Relaxed structures from a DFT study of Cd on Ga's site next to S on P's site in GaP (F-43m)

They can include metastable forms, forms that only their symmetry keeps from distorting, and reference structures, such as a clean host or a free molecule. Many lattices were held, and may come from another functional. Learned potentials proposed many of the starting structures, and made any amorphous part.

A supercell with the defect (1 Cd, 107 Ga, 107 P and 1 S atoms), relaxed in r2SCAN:
216
Lattice="0 0 16.3558 0 16.3559 0 -16.3559 0 0" pbc="T T T"
Ga -5.461 0 0
Ga -13.618 2.738 0.023
Ga -8.18 2.727 0
Ga -10.893 5.463 0.001
Ga -13.629 8.176 0
Ga -8.177 8.179 -0.001
Ga 0 10.895 0.001
P -4.081 1.363 1.347
P -14.994 12.275 1.348
P -9.543 1.364 1.362
P -12.247 4.11 1.365
P -6.813 4.088 1.363
P -1.362 4.087 1.363
P -14.992 6.813 1.363
P -9.534 6.823 1.366
P -4.091 6.815 1.364
P -12.268 9.543 1.363
P -6.818 9.538 1.366
P -1.362 9.535 1.363
P -4.109 12.246 1.377
P -9.541 12.265 1.364
P -12.269 14.994 1.362
P -6.821 14.994 1.362
P -14.922 1.435 1.455
S -1.468 14.886 1.469
Ga -13.598 0.027 2.74
Ga -8.183 0.003 2.727
Ga -10.902 2.731 2.729
Ga -5.449 2.724 2.727
Ga -16.328 2.758 2.741
Ga -13.625 5.455 2.729
Ga -8.176 5.451 2.727
Ga -2.722 5.451 2.722
Ga -16.353 8.173 2.728
Ga -10.904 8.18 2.728
Ga -5.452 8.176 2.726
Ga -13.632 10.907 2.727
Ga -8.18 10.904 2.726
Ga -2.727 10.887 2.727
Ga -10.905 13.634 2.722
Ga -5.469 13.629 2.727
Ga -2.786 0.029 2.786
Ga -16.328 13.57 2.786
P -12.24 1.367 4.116
P -6.816 1.364 4.089
P -1.348 1.362 4.081
P -14.989 4.117 4.116
P -9.537 4.092 4.091
P -4.087 4.088 4.086
P -12.264 6.819 4.091
P -6.814 6.815 4.09
P -1.364 6.815 4.091
P -14.992 9.54 4.089
P -9.541 9.542 4.09
P -4.092 9.538 4.093
P -1.376 12.246 4.11
P -12.267 12.269 4.086
P -6.818 12.264 4.092
P -14.994 15.008 4.081
P -9.541 14.992 4.091
P -4.109 14.979 4.109
Ga -2.727 2.724 5.449
Ga -13.632 13.629 5.449
Ga -10.89 0.002 5.466
Ga -5.465 0.006 5.465
Ga 0 0 5.461
Ga -13.625 2.731 5.454
Ga -8.178 2.729 5.453
Ga -10.903 5.453 5.453
Ga -5.451 5.451 5.451
Ga 0.001 5.467 5.467
Ga -13.627 8.178 5.453
Ga -8.178 8.178 5.452
Ga -2.726 8.176 5.452
Ga -16.35 10.891 5.465
Ga -10.904 10.905 5.451
Ga -5.453 10.903 5.453
Ga -8.18 13.63 5.452
Ga -2.727 13.629 5.469
P -14.991 1.365 6.815
P -9.533 1.366 6.823
P -4.089 1.364 6.816
P -12.264 4.092 6.819
P -6.814 4.091 6.814
P -1.363 4.087 6.813
P -14.989 6.823 6.823
P -9.54 6.816 6.815
P -4.09 6.815 6.814
P -12.265 9.542 6.814
P -6.815 9.541 6.815
P -1.366 9.538 6.818
P -14.992 12.267 6.816
P -9.541 12.266 6.814
P -4.093 12.263 6.818
P -12.268 14.993 6.813
P -6.818 14.99 6.818
P -1.362 14.993 6.821
Ga -13.629 0 8.18
Ga -8.177 0.001 8.176
Ga -2.727 0.003 8.183
Ga -10.904 2.727 8.18
Ga -5.453 2.729 8.178
Ga 0 2.727 8.18
Ga -13.628 5.451 8.181
Ga -8.179 5.452 8.179
Ga -2.727 5.451 8.176
Ga -10.903 8.177 8.179
Ga -5.452 8.178 8.178
Ga 0.001 8.179 8.177
Ga -13.627 10.902 8.178
Ga -8.178 10.904 8.178
Ga -2.726 10.904 8.18
Ga -16.353 13.628 8.183
Ga -10.904 13.628 8.176
Ga -5.452 13.63 8.18
P -12.267 1.364 9.541
P -6.823 1.366 9.533
P -1.363 1.364 9.543
P -14.992 4.089 9.542
P -9.542 4.091 9.542
P -4.091 4.092 9.537
P -12.265 6.814 9.542
P -6.815 6.816 9.54
P -1.366 6.822 9.533
P -14.989 9.533 9.533
P -9.54 9.54 9.54
P -4.09 9.542 9.541
P -12.264 12.264 9.537
P -6.814 12.266 9.541
P -1.364 12.265 9.541
P -14.992 14.993 9.543
P -9.533 14.99 9.533
P -4.091 14.992 9.54
Ga -16.354 0.002 10.909
Ga -10.893 -0.001 10.893
Ga -5.467 0.002 10.889
Ga -13.635 2.721 10.911
Ga -8.181 2.727 10.904
Ga -2.728 2.73 10.901
Ga -10.906 5.45 10.906
Ga -5.453 5.453 10.903
Ga -0.002 5.463 10.893
Ga -13.628 8.175 10.904
Ga -8.179 8.177 10.903
Ga -2.727 8.18 10.904
Ga -10.903 10.903 10.903
Ga -5.451 10.905 10.904
Ga 0.001 10.889 10.889
Ga -13.625 13.627 10.901
Ga -8.176 13.628 10.904
Ga -2.722 13.634 10.905
P -4.117 1.367 12.239
P -1.365 4.11 12.246
P -14.989 12.239 12.239
P -12.246 14.991 12.246
P -14.995 1.361 12.276
P -9.542 1.364 12.266
P -12.269 4.087 12.269
P -6.819 4.092 12.264
P -14.992 6.814 12.266
P -9.542 6.814 12.265
P -4.091 6.818 12.264
P -12.264 9.537 12.264
P -6.814 9.542 12.265
P -1.363 9.543 12.268
P -9.537 12.264 12.264
P -4.087 12.269 12.267
P -6.813 14.993 12.268
P -1.362 14.993 12.269
Ga -8.18 0 13.629
Ga -2.741 0.027 13.597
Ga -10.911 2.721 13.635
Ga -5.455 2.731 13.625
Ga -0.023 2.739 13.617
Ga -13.635 5.445 13.635
Ga -8.181 5.452 13.628
Ga -2.728 5.454 13.625
Ga -10.904 8.175 13.628
Ga -5.453 8.178 13.627
Ga 0 8.176 13.629
Ga -13.625 10.901 13.625
Ga -8.178 10.902 13.627
Ga -2.727 10.907 13.632
Ga -16.328 13.615 13.597
Ga -10.902 13.627 13.625
Ga -5.449 13.629 13.632
Ga -13.618 16.333 13.617
P -1.458 1.437 14.919
P -14.921 14.9 14.92
P -12.277 1.361 14.995
P -6.816 1.365 14.991
P -14.995 4.079 14.995
P -9.542 4.089 14.992
P -4.117 4.117 14.989
P -12.267 6.815 14.992
P -6.823 6.823 14.989
P -1.363 6.813 14.992
P -14.991 9.541 14.991
P -9.533 9.533 14.989
P -4.089 9.54 14.992
P -12.239 12.24 14.989
P -6.816 12.267 14.992
P -1.347 12.275 14.993
P -9.543 14.993 14.991
P -4.081 15.009 14.993
Cd -16.32 0.04 16.315
Ga -2.741 2.759 16.329
Ga -5.465 10.891 16.35
Ga -13.598 13.616 16.329
Ga -2.787 13.57 16.326
Ga -10.909 0.002 16.353
Ga -16.354 5.447 16.354
Ga -5.467 5.467 16.354
Ga -2.727 8.173 16.353
Ga -10.889 10.89 16.354
Ga -8.183 13.629 16.353

A supercell with the defect (108 Ga, 107 P and 1 S atoms, charge +1), relaxed in r2SCAN:
216
Lattice="0 0 16.3558 0 16.3559 0 -16.3559 0 0" pbc="T T T"
Ga -5.469 -0.001 0
Ga -8.179 2.728 0
Ga -2.724 2.743 -0.001
Ga -10.903 5.453 -0.001
Ga -5.453 5.453 0
Ga -13.628 8.177 0
Ga -8.178 8.178 -0.001
Ga -10.903 10.902 0
Ga 0 10.886 0.002
Ga -13.612 13.63 0.002
P -4.087 1.362 1.348
P -14.995 12.269 1.349
P -14.99 1.364 1.377
P -9.54 1.364 1.363
P -12.267 4.089 1.364
P -6.812 4.086 1.362
P -1.362 4.096 1.363
P -14.991 6.815 1.363
P -9.54 6.815 1.364
P -4.091 6.814 1.363
P -12.269 9.544 1.363
P -6.814 9.542 1.365
P -1.364 9.532 1.364
P -9.541 12.265 1.363
P -4.091 12.264 1.379
P -12.258 14.993 1.363
P -6.822 14.992 1.362
S -1.364 14.991 1.361
Ga -13.611 0 2.725
Ga -8.183 0.001 2.728
Ga -10.901 2.728 2.726
Ga -5.454 2.728 2.732
Ga 0 2.742 2.725
Ga -13.628 5.454 2.726
Ga -8.177 5.451 2.727
Ga -2.728 5.457 2.728
Ga -16.353 8.173 2.729
Ga -10.904 8.178 2.727
Ga -5.454 8.175 2.726
Ga -13.628 10.902 2.732
Ga -8.18 10.902 2.726
Ga -2.726 10.886 2.727
Ga -10.899 13.627 2.729
Ga -5.47 13.63 2.726
Ga -2.777 0.048 2.776
Ga -16.31 13.583 2.774
P -12.264 1.366 4.091
P -6.816 1.362 4.089
P -1.349 1.362 4.087
P -14.99 4.091 4.09
P -9.54 4.09 4.089
P -4.087 4.089 4.088
P -12.266 6.816 4.089
P -6.815 6.814 4.09
P -1.363 6.815 4.09
P -14.994 9.541 4.089
P -9.542 9.541 4.09
P -4.092 9.537 4.092
P -12.268 12.268 4.089
P -6.818 12.264 4.091
P -1.378 12.268 4.089
P -14.994 15.008 4.086
P -9.541 14.993 4.091
P -4.089 14.977 4.091
Ga -10.902 0 5.454
Ga -5.456 0.005 5.456
Ga -0.001 -0.001 5.467
Ga -13.628 2.728 5.454
Ga -8.179 2.728 5.454
Ga -2.731 2.728 5.455
Ga -10.903 5.453 5.453
Ga -5.453 5.452 5.454
Ga 0 5.454 5.453
Ga -13.628 8.177 5.454
Ga -8.179 8.177 5.453
Ga -2.726 8.176 5.454
Ga -16.35 10.901 5.455
Ga -10.904 10.902 5.454
Ga -5.454 10.901 5.454
Ga -13.628 13.625 5.455
Ga -8.18 13.629 5.454
Ga -2.725 13.63 5.471
P -14.991 1.365 6.816
P -9.541 1.363 6.815
P -4.088 1.362 6.815
P -12.267 4.09 6.815
P -6.815 4.089 6.815
P -1.362 4.087 6.813
P -14.993 6.816 6.815
P -9.541 6.815 6.816
P -4.089 6.815 6.815
P -12.267 9.541 6.816
P -6.816 9.54 6.816
P -1.364 9.543 6.813
P -14.994 12.268 6.816
P -9.542 12.267 6.815
P -4.092 12.264 6.818
P -12.27 14.994 6.813
P -6.814 14.991 6.813
P -1.363 14.993 6.823
Ga -13.629 0 8.179
Ga -8.178 0.001 8.178
Ga -2.729 0.003 8.183
Ga -10.904 2.727 8.179
Ga -5.454 2.728 8.179
Ga 0 2.728 8.179
Ga -13.629 5.453 8.178
Ga -8.178 5.453 8.179
Ga -2.726 5.452 8.178
Ga -10.904 8.177 8.178
Ga -5.453 8.177 8.179
Ga 0.001 8.178 8.178
Ga -13.629 10.902 8.179
Ga -8.179 10.903 8.178
Ga -2.726 10.902 8.18
Ga -16.354 13.628 8.183
Ga -10.905 13.629 8.178
Ga -5.454 13.63 8.18
P -12.267 1.363 9.541
P -6.816 1.363 9.54
P -1.363 1.365 9.541
P -14.993 4.09 9.541
P -9.541 4.089 9.541
P -4.089 4.09 9.54
P -12.267 6.815 9.541
P -6.815 6.815 9.541
P -1.363 6.816 9.541
P -14.993 9.541 9.541
P -9.541 9.541 9.541
P -4.089 9.541 9.541
P -12.267 12.267 9.541
P -6.816 12.267 9.541
P -1.363 12.266 9.541
P -14.992 14.993 9.541
P -9.541 14.993 9.541
P -4.091 14.993 9.541
Ga -16.354 0.002 10.899
Ga -10.904 0.001 10.904
Ga -5.454 0 10.902
Ga -13.628 2.728 10.902
Ga -8.179 2.727 10.903
Ga -2.726 2.728 10.901
Ga -10.903 5.453 10.903
Ga -5.453 5.453 10.903
Ga 0.001 5.453 10.903
Ga -13.629 8.178 10.903
Ga -8.179 8.177 10.903
Ga -2.727 8.179 10.904
Ga -10.904 10.903 10.903
Ga -5.454 10.902 10.903
Ga 0 10.903 10.903
Ga -13.629 13.63 10.902
Ga -8.178 13.629 10.904
Ga -2.729 13.628 10.899
P -14.993 1.363 12.266
P -9.541 1.363 12.266
P -4.091 1.365 12.264
P -12.267 4.09 12.266
P -6.815 4.09 12.266
P -1.364 4.088 12.268
P -14.993 6.815 12.267
P -9.541 6.815 12.266
P -4.089 6.815 12.266
P -12.267 9.541 12.267
P -6.815 9.541 12.267
P -1.362 9.543 12.269
P -14.991 12.266 12.266
P -9.541 12.266 12.266
P -4.088 12.268 12.266
P -12.268 14.992 12.268
P -6.813 14.994 12.269
P -1.363 14.992 12.259
Ga -13.625 0.006 13.625
Ga -8.179 0 13.628
Ga -2.725 0 13.612
Ga -16.349 2.731 13.625
Ga -10.902 2.728 13.628
Ga -5.453 2.728 13.628
Ga -13.628 5.454 13.628
Ga -8.178 5.453 13.629
Ga -2.726 5.454 13.628
Ga -10.903 8.177 13.629
Ga -5.454 8.177 13.628
Ga 0 8.177 13.628
Ga -13.629 10.902 13.628
Ga -8.18 10.902 13.628
Ga -2.732 10.9 13.627
Ga -10.902 13.63 13.628
Ga -5.456 13.624 13.627
Ga -0.001 13.631 13.614
P -12.265 1.363 14.993
P -6.816 1.365 14.99
P -1.376 1.363 14.992
P -14.993 4.09 14.993
P -9.541 4.089 14.993
P -4.091 4.091 14.99
P -12.267 6.815 14.993
P -6.815 6.815 14.993
P -1.363 6.815 14.991
P -14.991 9.539 14.991
P -9.541 9.541 14.993
P -4.089 9.54 14.994
P -12.265 12.265 14.991
P -6.816 12.267 14.993
P -1.349 12.266 14.995
P -14.991 14.979 14.993
P -9.541 14.993 14.991
P -4.088 15.008 14.992
Ga -16.303 0.053 16.304
Ga -13.624 2.732 16.349
Ga -5.457 10.899 16.35
Ga -2.78 13.576 16.305
Ga -10.898 0.003 16.353
Ga -16.353 5.457 16.354
Ga -2.729 8.172 16.354
Ga -8.183 13.627 16.353
